Crystal  Symmetry  Theory  Density of states within about 0.4 eV of the Fermi level [states/eV per atom]  Highest zone-centre vibration of the computed cell [cm⁻¹]
Ti₃GaN  Pm3̄m, no. 221  HSE06 hybrid DFT  0.747  655.3